Computed values

Crystal; Symmetry; Functional; Remark; Alloy formation enthalpy from the P3m1 parent compounds Pb2SnSeTe2 and Pb2SnSTe2 [meV per atom]
Pb4Sn2SeSTe4; Cm, No. 8; SOGGA11-X; doubtful: it includes the strain energy of another functional's geometry; 0.784